Sr2UO5 (P21/c): calculated and measured properties

Formation energy: experiment: -2635.6 kJ/mol, or -3.4145 eV/atom (formation enthalpy, 298.15 K, solution calorimetry); -617.2 kcal/mol, or -3.346 eV/atom (formation enthalpy, 298 K, solution calorimetry); -2632.9 kJ/mol, or -3.411 eV/atom (formation enthalpy, 298 K, solution calorimetry) | calculated: r2SCAN meta-GGA -3.401 eV/atom
Density: experiment: 6.08 g/cm³ (294.65 K) | calculated: r2SCAN meta-GGA 6.3 g/cm³